Calculated properties

| crystal | symmetry | case | method | result |
|---|---|---|---|---|
| Ti2OSe2 | P63/m, #176 | - | r2SCAN+rVV10 | ρ_calc 5.01 g/cm^3; formation energy ΔEcp relative to the most competing phases 47 meV atom⁻¹; atomization energy per atom 5.57 eV/atom; N(EF) 0.29 per eV per atom |
| PbCu2O4 | I41/a | - | r2SCAN+U | ρ_calc 8.67 g/cm^3 |
| TbTiVN4 | Pna21 | - | DFT (r2SCAN) | ρ_calc 5.59 g/cm^3; formation energy ΔEcp relative to the most competing phases 147 meV atom⁻¹ |
| TlTeF5 | Pnma, #62 | - | r2SCAN+rVV10 | ρ_calc 6.08 g/cm^3; formation energy ΔEcp relative to the most competing phases -86 meV atom⁻¹; atomization energy per atom 3.58 eV/atom |
| TlFeTe2 | P21/c | - | r2SCAN+rVV10 | ρ_calc 6.83 g/cm^3; atomization energy per atom 3.24 eV/atom |
| ThMn2GeSi | I4mm | - | DFT (r2SCAN) | ρ_calc 8.06 g/cm^3; formation energy ΔEcp relative to the most competing phases 3 meV atom⁻¹; atomization energy per atom 4.80 eV/atom; N(EF) 0.32 per eV per atom |
| TiV5GaSb | Pmm2, #25 | - | DFT (r2SCAN) | ρ_calc 6.85 g/cm^3; formation energy ΔEcp relative to the most competing phases 76 meV atom⁻¹; atomization energy per atom 4.42 eV/atom; N(EF) 0.93 per eV per atom |
| MgZr2CN2 | P-3m1, #164 | - | DFT (r2SCAN) | ρ_calc 5.67 g/cm^3; formation energy ΔEcp relative to the most competing phases 51 meV atom⁻¹; atomization energy per atom 6.41 eV/atom; N(EF) 0.05 per eV per atom |
| Sr2HgSn | Fm-3m, #225 | - | r2SCAN+rVV10 | ρ_calc 6.42 g/cm^3; formation energy ΔEcp relative to the most competing phases -43 meV atom⁻¹; atomization energy per atom 2.78 eV/atom |
| Ru4Si3 | Pnma | - | DFT (r2SCAN) | ρ_calc 9.13 g/cm^3; formation energy ΔEcp relative to the most competing phases 11 meV atom⁻¹; atomization energy per atom 6.15 eV/atom; N(EF) 0.39 per eV per atom |
| ZnP | P42/mnm, #136 | treated as non-magnetic | r2SCAN+rVV10 | ρ_calc 4.30 g/cm^3; atomization energy per atom 2.88 eV/atom |
| SrZnGa2S5 | P1, #1 | - | DFT (r2SCAN) | ρ_calc 3.60 g/cm^3; formation energy ΔEcp relative to the most competing phases 62 meV atom⁻¹; atomization energy per atom 3.86 eV/atom |
| ScVGe | P-62m, #189 | - | DFT (PBEsol) | ρ_calc 5.54 g/cm^3; formation energy ΔEcp relative to the most competing phases 119 meV atom⁻¹; N(EF) 0.40 per eV per atom |
| Cu3Nb2Tc2O12 | Pn-3, #201 | - | r2SCAN+U | ρ_calc 6.06 g/cm^3 |
| Ag4ZnS3 | P21 | - | r2SCAN+rVV10 | ρ_calc 6.59 g/cm^3; formation energy ΔEcp relative to the most competing phases 45 meV atom⁻¹; atomization energy per atom 3.23 eV/atom |
| Mo3CoP4 | R-3m, #166 | - | r2SCAN+rVV10 | ρ_calc 6.85 g/cm^3; formation energy ΔEcp relative to the most competing phases 267 meV atom⁻¹; atomization energy per atom 5.06 eV/atom; N(EF) 0.35 per eV per atom |
| Sr2NbMoO6 | P4/mbm | - | DFT (r2SCAN) | ρ_calc 5.92 g/cm^3; formation energy ΔEcp relative to the most competing phases 15 meV atom⁻¹; atomization energy per atom 6.17 eV/atom; N(EF) 0.12 per eV per atom |
| HfInPo | P21/m | - | r2SCAN+rVV10 | ρ_calc 10.40 g/cm^3; formation energy ΔEcp relative to the most competing phases 82 meV atom⁻¹; atomization energy per atom 4.30 eV/atom; N(EF) 0.38 per eV per atom |
| LiMgGe3N5 | P21/c, #14 | treated as non-magnetic | DFT (r2SCAN) | ρ_calc 4.70 g/cm^3; atomization energy per atom 4.41 eV/atom |
| Zn4SnP4 | P42/nmc, #137 | treated as non-magnetic | r2SCAN+rVV10 | ρ_calc 4.68 g/cm^3; atomization energy per atom 2.96 eV/atom |
| Ba4BiFe5O13 | P63mc, #186 | - | DFT (r2SCAN) | ρ_calc 5.96 g/cm^3; formation energy ΔEcp relative to the most competing phases 70 meV atom⁻¹; atomization energy per atom 5.20 eV/atom |
| VZnC | P1, #1 | - | DFT (r2SCAN) | ρ_calc 6.18 g/cm^3; formation energy ΔEcp relative to the most competing phases 89 meV atom⁻¹; atomization energy per atom 4.90 eV/atom; N(EF) 0.34 per eV per atom |
| CoPd7As2 | I4/mmm | - | DFT (PBEsol) | ρ_calc 10.34 g/cm^3; formation energy ΔEcp relative to the most competing phases 109 meV atom⁻¹; N(EF) 0.66 per eV per atom |
| TiNb4Te8 | P63/mmc, #194 | - | r2SCAN+rVV10 | ρ_calc 7.18 g/cm^3; formation energy ΔEcp relative to the most competing phases -13 meV atom⁻¹; atomization energy per atom 4.64 eV/atom; N(EF) 0.35 per eV per atom |
| Nb5N2 | P312, #149 | - | DFT (r2SCAN) | ρ_calc 8.15 g/cm^3; formation energy ΔEcp relative to the most competing phases 32 meV atom⁻¹; atomization energy per atom 6.83 eV/atom; N(EF) 0.60 per eV per atom |
| In2HfGeTe6 | R3, #146 | - | r2SCAN+rVV10 | ρ_calc 6.41 g/cm^3; formation energy ΔEcp relative to the most competing phases 83 meV atom⁻¹; atomization energy per atom 3.55 eV/atom |
| GdMoO3 | Pnma | - | r2SCAN+U | ρ_calc 7.92 g/cm^3; formation energy ΔEcp relative to the most competing phases -38 meV atom⁻¹ |
| BaInNb2N5 | Pna21, #33 | - | DFT (r2SCAN) | ρ_calc 5.07 g/cm^3; formation energy ΔEcp relative to the most competing phases 61 meV atom⁻¹; atomization energy per atom 5.47 eV/atom |
| MgHfMn2 | P1, #1 | - | DFT (r2SCAN) | ρ_calc 7.33 g/cm^3; formation energy ΔEcp relative to the most competing phases 42 meV atom⁻¹; atomization energy per atom 3.73 eV/atom; N(EF) 0.59 per eV per atom |
| Hf3Ti2Co2Pd13 | C2/m | - | DFT (r2SCAN) | ρ_calc 11.75 g/cm^3; formation energy ΔEcp relative to the most competing phases 62 meV atom⁻¹; atomization energy per atom 5.23 eV/atom; N(EF) 0.37 per eV per atom |
| MnFe3N4 | P-43m | - | DFT (r2SCAN) | ρ_calc 5.32 g/cm^3; atomization energy per atom 4.76 eV/atom; N(EF) 0.321 per eV per atom |
| Pt3CuSnGe3 | Pm, #6 | - | r2SCAN+rVV10 | ρ_calc 12.20 g/cm^3; atomization energy per atom 5.10 eV/atom; N(EF) 0.269 per eV per atom |